First-principles data

HSE06 predicts that ordered In0.25Al0.75Sb0.5As0.5 [Cm] (remark: doubtful: it includes the strain energy of another functional's geometry) has an energy of formation of -0.35 eV/atom.
LDA predicts that ZrNiP [P63/mmc] has an energy of formation of -1.29 eV/atom.
HSE06 gives Ba3TiS4O [R3m] an energy of formation of -2.22 eV/atom.
GAM predicts that LaIrPt [P-6m2] has an energy of formation of -0.44 eV/atom.
PET-OMAD-S (machine-learned potential) predicts that ordered Mg0.5Cd0.5S0.5Te0.5 [R3m] has an energy of formation of -0.79 eV/atom.
PET-OMAD-S (machine-learned potential) predicts that Sc3GaSe4Te2 [C2] has an energy of formation of -1.17 eV/atom.
r²SCAN+SOC gives InGaB2N3Sb [Cm] (remark: doubtful: it includes the strain energy of another functional's geometry) an energy of formation of -0.36 eV/atom.
PET-OMat-S (machine-learned potential) predicts that ordered In0.8Al0.2P0.8Sb0.2 [R3m] has an energy of formation of -0.23 eV/atom.
AM05 gives Hf2Au3Zn [P4mm] (remark: doubtful: it includes the strain energy of another functional's geometry) an energy of formation of -0.41 eV/atom.
HSE06+D3(BJ) predicts that CuAgSe4O10 [P-1] has an energy of formation of -0.62 eV/atom.
SevenNet-l3i5 (machine-learned potential) gives TlPF4 [C2] an energy of formation of -2.18 eV/atom.
GGA-PBEsol gives Ti2As3S [P4mm] an energy of formation of -0.77 eV/atom.
SCAN predicts that chalcopyrite AgAlSe2 [I-42d] (remark: doubtful: it includes the strain energy of another functional's geometry) has an energy of formation of -0.70 eV/atom.
GGA-PBEsol gives CaMgGe [P63mc] an energy of formation of -0.53 eV/atom.
optB88-vdW predicts that MoFe2ScN [P4/mmm] (remark: doubtful: it includes the strain energy of another functional's geometry) has an energy of formation of -0.29 eV/atom.
r²SCAN predicts that Ag4PbSiS6 [Cm] has an energy of formation of -0.33 eV/atom.